Computed values

crystal & space group & functional & excess enthalpy over a mechanical mixture of F-43m GaN and F-43m GaP [meV per atom] \\
\hline
Ga4P3N & No. 215 & PET-MAD-S 1.6+D3(BJ) (machine-learned potential) & 164.2 \\